DFT results

Crystal; Symmetry; Case; Functional; CBM depth below vacuum [eV]
Ti2N2S(010) surface; Cmc21, No. 36; 5.9 Å slab; optPBE-vdW; 4.1
NaAg4Cl5; I4/mmm; (100) surface, 7.7 Å film; mTASK; 2.3
BeZnTe2(010) surface; Cm, No. 8; 6.2 Å slab; HSE; 3.7
MnNi2S6; C2/m, No. 12; two-dimensional structure, 2 layers thick; MS1; 5.4
PBr5 (phosphorus(V) bromide); Pbcm, No. 57; (010)-oriented surface, 8.8 Å slab; GGA-PBEsol; 4.3
ordered Rb0.5K0.5Cl(110) surface; Fm-3m, No. 225; 5.4 Å slab; GGA-PBEsol; 1.3
ordered BiSbSe1.5Te1.5; -; two-dimensional structure; DFT-LDA; 5.2
Ag2Cr2TiSe6(10-10) surface; P-31m, No. 162; 16.3 Å slab; r²SCAN; 5.0